The (1 2 1) face of orthorhombic VYO3 (Pnma, No. 62) was studied in r2SCAN, where its adsorption energy of NH3 on a metal or metalloid ion equals -1.35 eV.

The (1 1 1) face of orthorhombic V2O3 (divanadium trioxide) (Ibca, No. 73) was studied in r2SCAN+U, where its adsorption energy of NH3 on a metal or metalloid ion equals -1.12 eV.

The (1 0 0) face of cubic Ni2GeO4 (nickel orthogermanate) (Fd-3m, No. 227) was studied in r2SCAN (remark: with the NH3 split), where its adsorption energy of NH3 on a metal or metalloid ion equals -1.56 eV.

Within r2SCAN, the (0001) face of rhombohedral WY6O12 (R-3, No. 148) is found to have an adsorption energy of NH3 on a metal or metalloid ion of -0.76 eV.

The (10-1) surface of PbTi2O6 (C2/m) was studied in r2SCAN, where its adsorption energy of NH3 on a metal or metalloid ion equals -1.31 eV.

Within r2SCAN, the (10-14) face of rhombohedral VCaO2 (R-3m, No. 166) is found to have an adsorption energy of NH3 on a metal or metalloid ion of -0.77 eV.

Within r2SCAN, the (1 0 0) face of monoclinic Ir2InO6 (P2_1/m, No. 11) is found to have an adsorption energy of NH3 on a metal or metalloid ion of -1.28 eV.

The (010) surface of Sr2MnMoO6 (P21/c) was studied in r2SCAN, where its adsorption energy of NH3 on a metal or metalloid ion equals -0.82 eV.

The (1 2 1) face of orthorhombic MoYO3 (Pnma, No. 62) was studied in r2SCAN+U, where its adsorption energy of NH3 on a metal or metalloid ion equals -1.65 eV.

Within r2SCAN+U, the (112) surface of NdVO3 (P21/m) is found to have an adsorption energy of NH3 on a metal or metalloid ion of -1.27 eV.

Within r2SCAN+U, the (1 0 0) face of cadmium ferrite (CdFe2O4) is found to have an adsorption energy of NH3 on a metal or metalloid ion of -1.24 eV.

The (1 1 1) face of cubic yttrium sesquioxide was studied in r2SCAN+U (remark: with the NH3 split), where its adsorption energy of NH3 on a metal or metalloid ion equals -1.35 eV.